crystal & case & theory & remark & adsorption energy, defined as E(adsorbate/surface) − E(surface) − E(free adsorbate) [eV] \\
\hline
SiF2 adsorbed on bare monoclinic HfO2(-111) & coverage 0.76 per nm², intact & r²SCAN+rVV10 & not checked against measurements; a bond of the surface opens & -0.44 \\
EtOH adsorbed on amorphous SiO2 with 4.1 OH per nm² & adsorbed as the whole molecule, 0.69 per square nanometre & HSE06-D3//r²SCAN+rVV10 & the same calculation in r2SCAN+rVV10 missed its lab check; one small patch, and a learned potential made the glass; the surface is metastable, as it has a lower form & -1.01 \\